Calculated properties

Formula  Space group  Theory  Result
Cs2Mn3S4  Ibam, #72  r2SCAN+rVV10  second-order elastic constant C44 22.2 GPa; second-order elastic constant C55 19.4 GPa; second-order elastic constant C66 21.5 GPa
GaZrBr7  Pc, #7  r2SCAN+rVV10  second-order elastic constant C11 15.1 GPa; second-order elastic constant C12 3.5 GPa; second-order elastic constant C13 5.2 GPa; second-order elastic constant C22 30.1 GPa; second-order elastic constant C23 4.2 GPa; second-order elastic constant C33 17.4 GPa